First-principles data

| Crystal | Symmetry | Functional | Result |
|---|---|---|---|
| SnAuCu | F-43m, no. 216 | DFT-r2SCAN | cell volume per atom 19 Å3/atom |
| Rb2AgVS4 | Fddd | DD-RSH-CAM with spin-orbit coupling | calculated energy gap 3.4 eV |